{"formula": "a-In-Zn-O (cation ratio In:Zn = 1:2)", "case": "O atom (bonded to 1 In and 2 Zn; to 1 In and 3 Zn without the defect; 1.70 Å from the defect) at an O vacancy holding two H (charge +2; as one H on metal and a hydroxyl; the missing O was bonded to 2 In and 2 Zn; nearest metals Zn at 1.9 Å, In at 2.0 Å, In at 2.3 Å, Zn at 3.0 Å and Zn at 3.5 Å)", "xc": "HSE06 on r2SCAN geometries", "remark": "such values missed their lab check; a learned potential made the glass", "NQCC C_Q for ¹⁷O [MHz]": 4.80}
{"formula": "amorphous In-Ga-Zn oxide (In:Ga:Zn = 2:1:2)", "case": "O atom (bonded to 2 In, 1 Ga and 1 Zn; 3.03 Å from the defect) at interstitial H (charge -1; as H on metal; nearest metals Ga at 1.7 Å, Ga at 1.8 Å, In at 2.7 Å, Zn at 3.0 Å and Ga at 3.3 Å)", "xc": "DFT-r2SCAN", "remark": "such values missed their lab check; a learned potential made the glass; usually not the lowest form at this charge", "NQCC C_Q for ¹⁷O [MHz]": 1.74, "asymmetry ηQ of the quadrupole coupling tensor": 0.53}
{"formula": "a-In–Ga–Zn–O with cation ratio In:Ga:Zn = 4:1:1", "case": "O atom (bonded to 4 In; 3.70 Å from the defect) at interstitial H (charge +1; as a hydroxyl; nearest metals Zn at 2.4 Å, In at 2.5 Å, In at 2.6 Å, In at 2.7 Å and In at 2.7 Å)", "xc": "DFT-r2SCAN", "remark": "such values missed their lab check; a learned potential made the glass", "NQCC C_Q for ¹⁷O [MHz]": 1.94, "asymmetry ηQ of the quadrupole coupling tensor": 0.75}
{"formula": "low-density non-crystalline InGaZnO4 (mass density 4.75 g/cm³)", "case": "O atom (bonded to 1 In, 1 Ga and 2 Zn at 1.86 to 2.31 Å), quenched structure 5, no defects", "xc": "LAK on r2SCAN geometries", "remark": "such values missed their lab check; a learned potential made the glass", "NQCC C_Q for ¹⁷O [MHz]": 3.21}